Computed values

With r2SCAN+rVV10, we obtain for AuI₆Li (No. 2) a conduction-band effective mass at 12° from [111] of 0.72 m0, a conduction-band effective mass at 23° from [111̄] of 1.3 m0 and a conduction-band effective mass at 27° from [11̄0] of 3.5 m0. Calculations on Pd6AlSb2 (P-62m) with DFT-r2SCAN yield a K0 of 144 GPa. With DFT-HSE06, we obtain for cobaltous sulfate (No. 62) a theoretical electronic band gap of 5.02 eV. Calculations on HfRhPt (P63/mmc) with DFT-r2SCAN yield a nearest-neighbour Hf–Rh distance of 2.61 angstrom and a shortest Pt–Pt distance of 2.75 angstrom. Calculations on Nb₃O₂₄P₆W (No. 146) with r2SCAN+U yield an elastic tensor component C11 of 131 GPa, an elastic tensor component C12 of 34.9 GPa, an elastic tensor component C13 of 48.2 GPa, an elastic tensor component C33 of 68.0 GPa, an elastic tensor component C44 of 52.9 GPa and an elastic tensor component C14 of -13.5 GPa. With DFT-r2SCAN, we obtain for Pd₃Sn₂Te₂ (No. 14) an atomic volume of 22.7 Å³/atom. Calculations on AgAs₂Sr₂ (No. 12) with r2SCAN+rVV10 yield a density of electronic states at εF of 0.015 per eV per atom. Calculations on H₂SeTl₂ (No. 12) with DFT-HSE06 yield a theoretical minimum vertical gap between the valence and conduction bands of 1.95 eV, a theoretical electronic band gap Eg with SOC included of 1.10 eV and a theoretical direct band gap with SOC of 1.79 eV. Calculations on KDP-type monoammonium arsenate with DFT-HSE06 yield a theoretical electronic band gap of 6.33 eV. With DFT-r2SCAN, we obtain for Hf5Ge4 (Pnma) a density of electronic states at εF of 0.36 per eV per atom. With DFT-r2SCAN, we obtain for CaYPd5P2 (P4/mmm) a density of electronic states at εF of 0.19 per eV per atom. Calculations on La2Cl5 (P21/m) with r2SCAN+rVV10 yield an elastic tensor component C44 of 21.5 GPa, an elastic tensor component C55 of 19.3 GPa, an elastic tensor component C66 of 18.6 GPa, an elastic tensor component C15 of -1.1 GPa, an elastic tensor component C25 of -2.7 GPa and an elastic tensor component C35 of -10.7 GPa. With DFT-r2SCAN, we obtain for CuNiScY (No. 38) a nearest-neighbour Ni–Cu distance of 2.56 angstrom, a nearest-neighbour Sc–Cu distance of 2.69 angstrom and a nearest-neighbour Y–Ni distance of 2.76 angstrom. Calculations on BaCaF₆V (No. 163) with r2SCAN+U yield a magnitude of e²qQ/h at the Ca site of 1.86 MHz, a highest Ca NQR frequency of 0.398 MHz, a Vzz at the V nucleus of 0.197 ×10²¹ V/m², an EFG asymmetry parameter η at the V site of 0.00, a magnitude of e²qQ/h at the V site of 0.248 MHz and a highest V NQR frequency of 0.053 MHz. With r2SCAN+rVV10, we obtain for BaBiSr (No. 129) an atomic volume of 41.9 Å³/atom. Calculations on Ag₃Mg₃Sn (No. 176) with DFT-r2SCAN yield a bandwidth of hyperbolic dispersion of 0.00 eV and an average interband dielectric loss factor ε″ over the 800–2500 nm band of 58.